Calculated properties

r2SCAN run on O vacancy complexed with added hydrogen near the interface of a Si4O5N2 film with its Si(001) substrate, 1.5 Å into the amorphous Si4O5N2 from interface 1 (remark: one site in one model; shallow levels aren't counted; the passivant doesn't stay bonded at the defect) finished: stable charge with the Fermi level at the VBM of Si = 1 e, stable charge with the Fermi level at the CBM of Si = -1 e